DFT results

Calculations on monoclinic C14H9BrOS in #4 with HSE06 yield a calculated band gap of 4.08 eV.